Computed values

r2SCAN+rVV10 run on CaBi₂S₄ in No. 62 finished: calculated E_g = 1.8 eV
hybrid DFT (HSE06) run on Ca2ErUO6 in R3 (remark: 4f levels left out) finished: calculated E_g = 4.1 eV
hybrid DFT (HSE06) run on K₂Be₂O₃ in No. 14 finished: calculated E_g = 5.1 eV
hybrid DFT (HSE06) run on BaPdO3 in C2/m finished: calculated E_g = 2.4 eV
DFT (r2SCAN) run on Ca₅PdGa₂ in No. 140 finished: calculated E_g = 0.0 eV
r2SCAN+rVV10 run on SnO in I4/m finished: calculated E_g = 1.3 eV; vs observed: SnO (P4/nmm): band gap 0.7 eV (indirect, optical absorption)
hybrid DFT (HSE06) run on SrRuO3 in C2/c finished: calculated E_g = 0.7 eV; vs observed: SrRuO3 (phase not stated): band gap 0 eV (metallic, no gap)
hybrid DFT (HSE06) run on Mg2Nb2VO8 in C2/c finished: calculated E_g = 2.0 eV
DFT (r2SCAN) run on ZrCu₂Zn₉ in No. 191 finished: calculated E_g = 0.0 eV
DFT (r2SCAN) run on TlS2IO8 in C2/m finished: calculated E_g = 3.1 eV
hybrid DFT (HSE06) run on KZnNpSe₃ in No. 63 finished: calculated E_g = 1.6 eV
hybrid DFT (HSE06) run on Sc₆As₅P in No. 12 finished: calculated E_g = 0.0 eV
hybrid DFT (HSE06) run on Sr₂CuAuP₂ in No. 187 finished: calculated E_g = 0.1 eV
hybrid DFT (HSE06) run on Ruddlesden-Popper K₃Zn₂F₇ finished: calculated E_g = 6.6 eV
hybrid DFT (HSE06) run on Ag₂AlTi₂S₆ in No. 12 finished: calculated E_g = 1.3 eV
hybrid DFT (HSE06) run on SrPb₂I₆ in No. 12 finished: calculated E_g = 3.4 eV